First-principles data

Mo3Si4 [I4/mmm], (001) surface
functional: RPA, on RPBE's structures
RPA adsorption energy of CO: -0.34 eV